Compound, Case, Method, Remark, ΔE_des of the etch product [eV]
"F-covered monoclinic HfO₂(1̄11), 18.3 F atoms/nm²", "reaction Hf(DME)* + 4 F* → Hf vacancy + HfF4(DME)(g) (DME = 1,2-dimethoxyethane) at a top Hf atom (originally bonded to 6 F; already out on the surface, 6.3 Å from its lattice site), in a rebuilt form of the surface, 1.31 nm² cell", rev-vdW-DF2//r2SCAN+rVV10, "not checked against measurements; includes a rearrangement of the surface; the surface has many rebuilt forms, and lower ones may exist; the surface is metastable, as it has a lower form", 2.88